First-principles data

clean NiAl(110) surface, surface Ni atom (bonded to 6 Al and 4 Ni, and to O of the adsorbate; 0.2 Å below the adsorbate-free surface's top heavy atom) beside intact adsorbed OH, at a coverage of 1.08/nm² by r²SCAN+rVV10 -> shortest bond length Ni-Al 2.38 Å, longest bond length Ni-Al 2.60 Å, shortest bond length Ni-Ni 2.70 Å, longest bond length Ni-Ni 2.89 Å, bond length Ni-O (to the adsorbate) 2.19 Å